Relaxed structures from a DFT study of randomly placed S atoms on Rh sites in Rh (Fm-3m); 12.0 per 100 lattice sites

They can include metastable forms, forms that only their symmetry keeps from distorting, and reference structures, such as a clean host or a free molecule. Many lattices were held, and may come from another functional. Learned potentials proposed many of the starting structures, and made any amorphous part.

A periodic cell (183 Rh and 25 S atoms), relaxed in PBEsol with the lattice free:
208
Lattice="3.7862 -9.5075 9.4915 3.7588 -7.6013 -11.3742 13.2881 5.7381 0.0192" pbc="T T T"
Rh 16.887 -3.796 -9.611
Rh 5.591 -7.725 -9.47
S 7.159 -6.069 -9.471
Rh 11.352 -5.721 -9.531
Rh 9.197 -3.987 -9.509
Rh 15.107 -1.914 -9.354
Rh 13.019 -3.649 -9.23
S 5.16 -9.534 -7.98
S 10.884 -3.91 -7.893
Rh 7.651 -7.582 -7.67
Rh 9.512 -9.512 -7.6
Rh 11.389 -7.606 -7.584
Rh 5.69 -5.713 -7.624
Rh 9.562 -5.718 -7.554
Rh 13.226 -5.709 -7.551
Rh 16.987 -5.652 -7.609
Rh 3.741 -7.648 -7.541
Rh 7.577 -3.832 -7.526
Rh 15.067 -3.792 -7.508
Rh 15.152 0.091 -7.52
Rh 13.27 -1.825 -7.434
Rh 5.617 -3.829 -5.795
Rh 9.505 -11.41 -5.691
Rh 7.683 -9.524 -5.739
Rh 11.393 -9.487 -5.687
S 6.366 -7.646 -5.731
Rh 9.525 -7.596 -5.692
Rh 13.27 -7.588 -5.661
Rh 17.045 -7.499 -5.701
Rh 3.772 -5.728 -5.74
Rh 7.596 -5.68 -5.697
Rh 15.093 -5.683 -5.681
Rh 9.561 -3.798 -5.69
Rh 13.21 -3.76 -5.667
Rh 16.932 -3.807 -5.68
Rh 15.149 -1.822 -5.669
Rh 13.272 0.059 -5.687
Rh 11.404 -5.741 -5.632
Rh 7.576 -2.068 -5.616
Rh 11.266 -1.766 -5.557
S 5.267 -11.433 -5.319
Rh 5.643 -9.512 -3.992
Rh 3.654 -3.739 -3.858
Rh 7.95 -0.079 -3.901
Rh 9.456 -13.253 -3.776
Rh 11.403 -11.363 -3.797
Rh 7.654 -11.328 -3.75
Rh 9.577 -9.487 -3.794
Rh 13.277 -9.485 -3.761
Rh 17.137 -9.374 -3.82
Rh 3.747 -7.66 -3.807
Rh 7.657 -7.645 -3.787
Rh 11.38 -7.591 -3.757
Rh 15.137 -7.567 -3.785
Rh 18.989 -7.433 -3.803
Rh 9.45 -5.659 -3.783
S 4.972 -5.606 -3.793
Rh 13.245 -5.644 -3.779
Rh 11.38 -3.76 -3.818
Rh 15.103 -3.729 -3.766
Rh 5.673 -1.915 -3.815
Rh 13.229 -1.853 -3.801
Rh 15.138 0.008 -3.775
Rh 11.423 0.101 -3.775
Rh 13.327 1.936 -3.817
Rh 15.205 -11.3 -3.748
Rh 16.932 -5.599 -3.685
Rh 6.827 -4.303 -3.581
Rh 8.98 -2.632 -3.289
S 7.199 -9.462 -2.288
S 7.374 -1.395 -2.067
Rh 11.404 -13.273 -1.998
Rh 17.289 -11.326 -2.006
Rh 5.685 0.099 -2.045
Rh 7.617 -13.215 -1.857
Rh 9.52 -11.362 -1.879
Rh 5.693 -11.31 -1.854
Rh 20.746 -11.285 -1.908
Rh 11.384 -9.501 -1.857
Rh 15.216 -9.455 -1.903
Rh 5.712 -7.714 -1.872
Rh 13.253 -7.554 -1.87
Rh 17.13 -7.552 -1.88
S 15.238 -6.245 -1.869
Rh 3.74 -5.749 -1.914
Rh 11.375 -5.643 -1.873
Rh 1.863 -3.786 -1.902
Rh 13.257 -3.777 -1.883
Rh 3.738 -1.859 -1.932
Rh 11.344 -1.859 -1.922
Rh 15.102 -1.911 -1.885
Rh 13.317 0.047 -1.886
S 10.083 0.066 -1.869
Rh 11.418 1.978 -1.879
Rh 9.482 -15.099 -1.787
Rh 13.328 -11.409 -1.793
Rh 9.551 -7.67 -1.829
Rh 7.691 -5.884 -1.795
S 9.429 -4.311 -1.823
Rh 17.019 -3.724 -1.832
Rh 13.245 3.828 -1.777
S 18.976 -9.678 -1.429
S 5.859 -3.869 -1.353
Rh 7.668 -0.004 -0.18
S 15.15 -10.923 -0.135
Rh 3.813 -3.769 -0.052
Rh 5.77 -1.899 -0.141
Rh 5.722 1.904 -0.09
Rh 7.503 -15.222 0.037
S 9.379 -12.716 0.032
Rh 11.368 -11.434 0.017
Rh 7.561 -11.317 0.038
Rh 13.275 -9.473 0.035
Rh 17.076 -9.469 0.036
Rh 15.171 -7.549 0.032
Rh 18.984 -7.542 0.011
S 3.808 -7.053 0.022
Rh 5.718 -5.73 -0.028
Rh 13.266 -5.644 0.025
Rh 17.066 -5.628 0.035
Rh 7.692 -3.842 0.03
Rh 11.409 -3.744 0.015
Rh 15.154 -3.747 0.01
Rh 1.902 -1.927 -0.021
Rh 13.283 -1.882 0.004
Rh 3.849 0.045 0.034
Rh 15.162 0.027 0.01
Rh 11.449 0.059 -0.001
Rh 13.31 1.907 0.014
Rh 9.477 2.03 -0.032
Rh 5.612 -9.474 0.095
Rh 9.528 -9.494 0.091
Rh 7.607 -7.682 0.07
Rh 11.419 -7.605 0.066
Rh 9.541 -5.773 0.103
S 9.507 -2.016 0.529
S 10.867 3.856 0.555
Rh 13.341 -11.528 1.817
Rh 3.895 -1.896 1.837
Rh 5.794 -0.03 1.839
Rh 9.484 0.011 1.847
Rh 7.566 -13.353 1.863
Rh 5.673 -11.405 1.891
Rh 15.157 -9.509 1.93
Rh 5.692 -7.607 1.918
Rh 13.318 -7.565 1.892
Rh 17.049 -7.585 1.883
Rh 3.8 -5.673 1.917
Rh 7.624 -5.738 1.926
Rh 11.401 -5.683 1.924
Rh 15.177 -5.644 1.898
Rh 5.742 -3.789 1.892
Rh 13.286 -3.764 1.93
Rh 1.924 -3.736 1.917
Rh 17.027 -3.747 1.918
Rh 7.616 -1.885 1.881
Rh 11.426 -1.853 1.91
Rh 15.156 -1.855 1.918
Rh 13.286 0.062 1.929
Rh 11.314 1.903 1.898
Rh 9.477 -11.396 1.956
Rh 7.612 -9.476 1.961
Rh 11.473 -9.53 1.996
Rh 9.526 -7.641 1.961
Rh 9.52 -3.804 1.963
S 13.031 -10.029 3.661
Rh 5.638 -9.497 3.749
Rh 7.553 -11.379 3.778
Rh 3.772 -7.577 3.758
Rh 7.573 -7.565 3.813
Rh 11.452 -7.592 3.798
Rh 15.183 -7.6 3.77
Rh 5.716 -5.674 3.779
Rh 9.538 -5.698 3.822
Rh 13.342 -5.68 3.797
Rh 17.036 -5.684 3.757
Rh 3.878 -3.762 3.77
Rh 7.63 -3.825 3.798
Rh 15.154 -3.733 3.781
Rh 9.507 -1.888 3.83
Rh 13.291 -1.827 3.829
Rh 11.368 0.001 3.813
Rh 15.218 0.099 3.776
Rh 9.567 -9.443 3.901
Rh 11.445 -3.797 3.853
S 5.661 -12.758 4.051
S 11.411 -5.794 5.214
Rh 15.248 -5.736 5.629
Rh 3.829 -5.627 5.645
Rh 15.228 -1.703 5.63
Rh 7.503 -9.525 5.683
S 8.958 -7.744 5.717
Rh 5.666 -7.551 5.678
Rh 13.374 -7.531 5.671
Rh 7.66 -5.667 5.718
Rh 9.529 -3.763 5.726
Rh 11.394 -1.872 5.671
Rh 5.514 -11.249 5.763
S 4.115 -9.261 6.047
S 13.309 -3.612 6.239
Rh 15.367 -3.734 7.298
Rh 11.43 -7.535 7.396
Rh 13.342 -5.604 7.452
Rh 7.568 -7.555 7.608
Rh 3.787 -7.458 7.622
Rh 9.578 -5.585 7.631
Rh 5.675 -9.442 7.715
S 11.291 -6.163 9.266

A periodic cell (183 Rh and 25 S atoms), relaxed in PBEsol with the lattice free:
208
Lattice="3.7958 -7.5988 -11.4234 -11.3519 3.79 -7.5971 7.5876 11.4025 -3.8119" pbc="T T T"
Rh -1.847 3.756 -20.892
Rh 0.097 5.586 -20.838
Rh -3.778 3.779 -19.052
Rh 0.025 7.566 -19.056
Rh -5.657 -1.885 -19.027
Rh -3.779 -0.037 -19.029
Rh -1.92 1.867 -19.003
Rh -1.837 5.622 -19.025
Rh 1.938 5.707 -18.957
Rh 5.673 5.67 -18.953
Rh 0.074 3.748 -18.941
S 0.024 1.744 -17.774
Rh 3.899 1.83 -17.16
S 2.877 4.718 -17.158
Rh -5.694 -3.821 -17.125
Rh -7.551 -1.925 -17.119
Rh -3.791 -1.922 -17.137
Rh -5.657 -0.025 -17.109
Rh -1.927 -0.042 -17.091
Rh -3.795 1.875 -17.098
Rh -1.956 3.801 -17.128
Rh 5.758 3.816 -17.117
Rh -3.789 5.694 -17.139
Rh 0.017 5.703 -17.126
Rh -1.861 7.56 -17.148
Rh 1.893 7.632 -17.132
Rh -0.003 9.51 -17.127
Rh 1.523 3.048 -16.545
Rh 0.415 0.556 -15.803
Rh 3.855 -0.077 -15.258
Rh 3.879 3.817 -15.305
Rh 1.958 5.726 -15.325
Rh 5.7 5.72 -15.259
Rh 3.784 7.603 -15.289
Rh 1.874 9.502 -15.257
Rh -3.791 -3.826 -15.178
Rh 1.875 -2.036 -15.237
Rh -5.688 -1.922 -15.223
Rh -1.923 -1.919 -15.207
Rh -7.551 -0.008 -15.222
Rh -3.794 -0.025 -15.211
Rh -5.673 1.871 -15.203
Rh -1.937 1.877 -15.233
Rh 5.74 1.9 -15.221
Rh -3.82 3.761 -15.208
S -0.59 3.838 -15.249
Rh 7.589 3.814 -15.19
Rh -5.656 5.649 -15.234
Rh -1.894 5.713 -15.234
Rh -3.766 7.547 -15.203
Rh 0.049 7.573 -15.235
Rh -1.871 9.488 -15.246
Rh -0.038 -3.768 -15.055
S 1.874 1.956 -14.526
S -0.042 -1.075 -14.295
Rh 1.833 -0.118 -13.373
Rh 3.845 1.877 -13.378
Rh 5.73 3.793 -13.355
Rh 0.044 5.692 -13.412
Rh 3.826 5.742 -13.449
Rh -1.852 7.591 -13.355
Rh 5.689 7.611 -13.449
Rh 3.741 9.433 -13.376
Rh 0.003 9.495 -13.367
Rh 0.009 -5.707 -13.269
Rh -1.974 -3.846 -13.304
Rh 1.919 -3.81 -13.283
Rh -3.804 -1.922 -13.328
S 3.858 -1.368 -13.304
Rh -5.682 -0.018 -13.328
Rh -1.88 -0.035 -13.29
Rh 5.739 -0.005 -13.321
Rh -7.552 1.877 -13.314
Rh -3.787 1.871 -13.279
Rh -0.045 1.857 -13.301
Rh 7.609 1.887 -13.329
Rh -5.648 3.751 -13.302
Rh -1.903 3.76 -13.286
Rh 1.976 3.853 -13.325
Rh -3.792 5.691 -13.338
Rh 7.52 5.744 -13.337
Rh -5.634 7.568 -13.298
Rh -3.74 9.443 -13.307
Rh -1.853 11.387 -13.32
S 9.397 4.318 -13.246
S 2.11 7.681 -12.732
Rh -0.01 -3.767 -11.467
Rh -1.917 -1.956 -11.469
Rh -0.002 -0.075 -11.459
Rh 5.717 1.922 -11.45
Rh 7.689 3.737 -11.503
Rh 0.065 3.76 -11.455
Rh 3.95 3.976 -11.477
Rh -1.885 5.713 -11.474
Rh 1.942 5.768 -11.495
Rh 4.02 7.521 -11.452
Rh 0 7.596 -11.454
Rh 1.883 -5.637 -11.388
Rh 3.804 -3.807 -11.424
Rh 1.918 -1.936 -11.403
Rh 5.723 -1.943 -11.413
Rh -7.589 -0.008 -11.426
Rh -3.791 -0.023 -11.439
Rh 3.824 -0.035 -11.415
Rh -9.46 1.921 -11.415
Rh -5.67 1.877 -11.432
Rh -1.88 1.912 -11.368
Rh -7.558 3.784 -11.407
Rh -3.757 3.787 -11.424
Rh -5.682 5.66 -11.418
Rh 9.485 5.705 -11.417
Rh -3.754 7.568 -11.409
Rh -5.622 9.444 -11.381
Rh -1.868 9.482 -11.421
Rh 1.898 9.538 -11.441
Rh -3.806 11.344 -11.428
Rh 0.016 11.365 -11.422
Rh -1.895 13.243 -11.405
S 2.149 2.576 -11.251
S 5.612 5.818 -10.862
S 0.04 5.58 -10.039
Rh 0.033 -1.939 -9.565
Rh 3.846 -1.929 -9.55
Rh -1.941 -0.115 -9.575
Rh -5.69 0.005 -9.559
Rh 1.95 0.004 -9.558
Rh 5.698 -0.012 -9.551
S -0.146 1.283 -9.62
Rh -7.595 1.887 -9.57
Rh 3.779 1.99 -9.594
Rh -5.69 3.793 -9.567
Rh 7.579 5.642 -9.599
Rh -3.784 5.702 -9.566
Rh 1.9 -3.798 -9.524
Rh -9.471 3.787 -9.499
Rh 5.731 3.766 -9.543
Rh -1.778 4.004 -9.511
Rh 1.874 4.011 -9.456
Rh -7.599 5.659 -9.514
Rh -5.691 7.544 -9.531
Rh -1.87 7.598 -9.52
Rh 3.806 9.444 -9.523
Rh -7.556 9.458 -9.5
Rh -3.757 9.476 -9.52
Rh 0.034 9.499 -9.539
Rh -1.852 11.353 -9.504
Rh 1.93 11.388 -9.517
Rh 0.001 13.241 -9.452
Rh 3.818 5.816 -9.417
Rh 5.802 7.676 -9.311
S -3.975 1.828 -8.949
S 2.342 7.596 -8.904
S 5.793 9.869 -8.074
S 3.553 0.591 -7.774
Rh -1.917 1.921 -7.842
Rh 0.148 7.528 -7.752
Rh -3.783 -0.076 -7.651
Rh 0.012 0.041 -7.691
Rh 1.828 2.046 -7.678
Rh -3.797 3.83 -7.726
S 7.615 7.073 -7.712
Rh -3.842 7.524 -7.667
S 0.232 -3.226 -7.594
Rh -1.843 -1.959 -7.644
Rh 2.032 -1.847 -7.645
Rh -5.813 1.916 -7.634
Rh 3.819 3.816 -7.607
Rh -5.701 5.655 -7.646
Rh -1.821 9.413 -7.62
Rh 1.976 9.5 -7.593
Rh 0.072 11.345 -7.552
Rh 3.88 11.342 -7.584
Rh 5.736 5.642 -7.549
Rh 2.018 5.695 -7.471
Rh -1.95 5.777 -7.509
S -0.499 3.76 -7.405
Rh 3.991 7.614 -7.345
S -7.478 3.678 -7.042
S -1.23 7.454 -5.865
Rh 0.045 -1.802 -5.763
Rh 1.924 0.006 -5.761
Rh -1.907 0.104 -5.815
Rh -0.029 1.966 -5.793
Rh 7.544 9.369 -5.824
Rh 1.867 -3.771 -5.737
Rh 3.858 1.871 -5.725
Rh -5.625 3.74 -5.676
Rh -2.068 3.704 -5.717
Rh 0.053 5.546 -5.711
Rh -3.863 5.684 -5.71
Rh 1.982 3.759 -5.631
Rh 3.862 5.629 -5.647
Rh 1.982 7.583 -5.63
Rh 3.819 9.552 -5.604
Rh 5.749 11.458 -5.62
S 5.583 8.059 -5.327
S -3.857 2.091 -5.107
S 1.824 1.81 -4.376
S 7.688 11.047 -4.27
Rh -0.003 0.043 -3.775
Rh 0.037 3.74 -3.759
Rh 3.833 3.796 -3.758
Rh 1.947 5.625 -3.781
Rh 3.885 7.572 -3.786
Rh -1.891 1.91 -3.745
Rh 5.782 9.624 -3.638
Rh 1.905 3.764 -1.888
Rh 0.009 1.943 -1.823

A periodic cell (183 Rh and 25 S atoms), relaxed in PBEsol with the lattice free:
208
Lattice="-0.0005 7.5328 11.3709 -0.0552 -11.3942 7.6435 15.2586 0.0511 -0.0345" pbc="T T T"
S 7.348 -1.844 1.405
Rh 3.832 -1.875 1.825
Rh 15.23 -1.837 1.804
S 11.525 -1.426 1.787
Rh 1.882 -0.017 1.849
Rh 5.798 -0.072 1.861
Rh 9.542 -0.111 1.883
Rh 13.321 -0.031 1.873
S 0.169 -3.413 3.546
Rh 3.84 -3.794 3.739
Rh 1.949 -1.915 3.708
Rh 3.815 0.002 3.705
Rh 1.89 1.876 3.722
Rh 5.738 1.899 3.702
Rh 7.572 -3.817 3.839
Rh 5.7 -1.905 3.794
Rh 0.022 -0.051 3.778
Rh 11.453 -0.145 3.791
Rh 7.656 -0.032 3.774
Rh 9.539 1.849 3.766
Rh 13.306 1.835 3.764
Rh 9.431 -5.717 3.866
Rh 9.51 -1.993 3.864
Rh 11.487 -3.872 3.952
Rh 13.535 -2.068 3.979
S 12.943 -5.695 4.401
Rh 1.787 -3.869 5.533
Rh 2.001 -7.646 5.6
Rh 3.801 -1.905 5.597
Rh 1.925 0.003 5.595
Rh 5.686 0.017 5.606
Rh 9.552 -0.014 5.635
Rh 3.842 1.931 5.552
Rh 7.611 1.863 5.606
Rh 11.415 1.854 5.625
Rh 15.234 1.864 5.611
Rh 13.325 3.733 5.63
Rh 5.695 -7.58 5.71
Rh 9.443 -7.628 5.735
Rh 7.551 -5.762 5.723
Rh 3.835 -5.697 5.685
Rh 5.681 -3.814 5.676
Rh 7.57 -1.88 5.662
Rh 11.401 -1.94 5.737
Rh 13.305 -0.019 5.667
Rh 13.107 -7.542 5.796
S 0.623 -5.838 5.76
Rh 9.406 -3.81 5.813
Rh 11.146 -5.71 5.907
Rh 13.223 -3.965 5.97
S 14.654 -1.892 6.101
Rh 1.983 -1.885 7.425
Rh 5.705 -9.56 7.529
Rh 3.802 -3.771 7.486
Rh 5.64 -1.867 7.497
Rh -0.014 -0.115 7.535
Rh 3.84 0.029 7.494
Rh 7.577 0.03 7.514
Rh 5.711 1.919 7.489
Rh 9.504 1.88 7.47
Rh 13.346 1.888 7.458
Rh -0.004 3.693 7.513
Rh 7.609 3.737 7.466
Rh 11.42 3.732 7.488
Rh 9.46 -9.548 7.584
Rh 13.174 -9.517 7.608
Rh 1.85 -9.389 7.626
Rh 3.832 -7.562 7.591
Rh 7.579 -7.631 7.587
Rh 14.399 -5.977 7.555
Rh 5.747 -5.636 7.603
Rh 0.058 -3.599 7.606
S 7.867 -3.347 7.557
Rh 9.555 -1.773 7.586
S 1.868 1.232 7.582
S 3.388 4.069 7.554
S 15.003 -8.204 7.695
Rh 11.215 -7.56 7.688
Rh 1.874 -5.62 7.673
Rh 13.116 -1.898 7.742
Rh 11.237 -3.883 7.816
Rh 8.936 -5.371 8.097
S 12.337 -5.745 8.446
S 11.486 -0.425 8.477
S 5.753 -8.19 9.343
Rh 11.418 1.849 9.306
Rh 3.854 5.598 9.287
Rh 11.402 5.637 9.347
Rh 15.21 5.666 9.337
S 2.328 -7.296 9.384
Rh 3.878 -5.607 9.448
Rh 5.51 -3.653 9.443
Rh 2.005 -3.613 9.411
Rh 7.501 -1.9 9.362
Rh 1.966 -0.107 9.441
Rh 5.704 0.034 9.395
Rh 3.838 1.883 9.403
Rh 7.611 1.871 9.406
Rh 5.752 3.736 9.388
Rh 9.49 3.73 9.384
Rh 13.366 3.719 9.377
Rh 1.906 3.766 9.362
Rh 7.649 5.629 9.383
Rh 7.624 -9.578 9.5
Rh 3.763 -9.53 9.479
Rh 11.347 -9.532 9.537
Rh 15.154 -9.518 9.526
Rh 9.452 -7.697 9.492
Rh 13.225 -7.586 9.541
Rh 13.435 -4.027 9.48
Rh 9.495 -0.019 9.495
Rh 13.496 0.224 9.489
Rh -0.004 -1.911 9.552
Rh 9.69 -3.246 9.845
S 7.605 -5.667 9.963
S 15.066 1.969 10.014
Rh 0.456 -5.649 10.06
S 3.705 -2.019 10.101
Rh 11.955 -1.909 10.202
Rh 9.525 -5.699 11.238
Rh 11.371 3.744 11.171
Rh 3.85 3.769 11.242
Rh 5.661 5.645 11.236
Rh 13.383 5.712 11.188
Rh 3.746 -7.593 11.334
Rh 7.579 -7.588 11.343
Rh 7.51 -3.812 11.3
Rh 3.805 -0.011 11.328
Rh 7.586 -0.022 11.299
Rh 1.968 1.907 11.252
Rh 5.745 1.881 11.308
Rh 9.439 1.901 11.287
Rh 0 3.805 11.337
Rh 7.638 3.773 11.309
Rh 9.547 5.581 11.258
Rh 1.914 5.657 11.269
Rh 7.66 7.495 11.279
Rh 11.4 7.478 11.27
Rh 15.092 -7.705 11.42
Rh 11.343 -7.633 11.373
Rh 13.353 -5.77 11.41
Rh 5.63 -5.699 11.371
Rh 11.516 -4.105 11.378
Rh 5.703 -1.888 11.365
Rh 11.411 0.273 11.406
Rh 3.723 -3.863 11.471
Rh 1.847 -1.934 11.487
S 13.819 -1.632 11.515
Rh 0.084 0.028 11.459
Rh 13.287 2.047 11.501
Rh 14.997 -3.564 11.566
S 9.377 -2.034 11.852
S 1.825 -5.651 11.974
Rh 11.384 -1.888 12.988
Rh 3.899 1.92 13.147
Rh 1.824 -7.65 13.217
Rh 5.681 -7.629 13.234
Rh 9.464 -7.633 13.249
Rh 7.59 -5.712 13.226
Rh 5.746 -0.042 13.231
Rh 9.483 0.025 13.21
Rh 13.265 0.019 13.212
Rh 7.596 1.875 13.234
Rh 11.222 2.077 13.233
Rh 1.986 3.74 13.161
Rh 5.782 3.813 13.231
Rh 12.953 4.117 13.17
Rh 11.361 -5.811 13.282
Rh 15.144 -5.683 13.268
Rh 9.552 -3.876 13.267
Rh 5.689 -3.819 13.285
Rh 7.581 -1.933 13.259
Rh 3.8 -5.805 13.356
Rh 13.141 -3.904 13.419
Rh 1.829 -3.795 13.354
Rh 3.689 -1.829 13.417
S 1.013 0.422 13.489
Rh 0.148 -1.723 13.587
Rh 14.953 2.36 13.562
S 9.545 3.628 13.844
S 3.949 0.137 14.649
S 11.499 -3.185 14.989
Rh 2.087 1.738 15.026
Rh 9.46 -5.78 15.143
Rh 5.773 -5.749 15.118
Rh 11.395 0.101 15.138
Rh 13.252 -5.805 15.191
Rh 1.729 -5.691 15.184
Rh 3.847 -3.856 15.157
Rh 7.616 -3.858 15.153
Rh 15.066 -3.81 15.153
Rh 5.695 -1.955 15.184
Rh 9.49 -1.943 15.165
Rh 13.273 -1.781 15.158
Rh 7.583 -0.054 15.177
Rh 5.69 1.822 15.162
Rh 15.04 0.362 15.399
Rh 1.846 -2.316 15.534
Rh 5.693 -3.907 16.999
Rh 9.485 -3.896 17.04
Rh 13.21 -3.834 16.982
Rh 7.588 -1.975 17.026
Rh 15.093 -1.757 17.049
Rh 11.336 -1.952 17.071
Rh 3.872 -1.938 17.073
S 1.844 -3.673 17.596
Rh 3.757 -3.856 18.899
Rh 15.184 -3.796 18.857
